ωB97X-D3(BJ) predicts that the protonolysis reaction AlCl3(g) + HBr(g) → AlBrCl2(g) + HCl(g) has a length of the newly formed Al–Br bond in the first product of 2.22 Å, a BO_Mayer(Al–Br) of the new bond in product 1 of 1.27, a Hirshfeld stockholder charge on the first product's aluminum atom of 0.51 e, a r_H–Cl (new bond in product 2) of 1.28 Å and a Mayer bond order of the second product's new hydrogen–chlorine bond of 0.99.